According to DFT (r2SCAN), Ge2O6Pb (P312) has a formation energy per atom of -1.27 eV/atom.

At the diffusion Monte Carlo on cohesion (with LDA's fixed nodes) level, ClF (P21/c) shows an E_coh (DMC) of 1.30 eV/atom.

At the DFT (PBE) level, tetragonal spinel CdMn2O4 shows a formation energy per atom of -1.50 eV/atom.

At the DFT (r2SCAN) level, CuPdPt2Zn2 (P4/mmm) shows a rigidity modulus of 39 GPa and a Young's modulus of elasticity of 109 GPa.